Calculated properties

| Compound | Space group | System | Method | Result |
|---|---|---|---|---|
| As1 Au1 Te1 | Pnma | - | HSE06 hybrid DFT | calculated band gap 0.00 eV |
| potassium germyl (KGeH3) | Pm | antimony-for-germanium substitution (Sb_Ge), site fraction 1/6 | HSE06 hybrid DFT | calculated widest gap near the Fermi level 1.967 eV; calculated gap between filled and empty levels 0.936 eV; net spin moment of the cell 1 μB; largest spin moment on one atom 0.103 μB |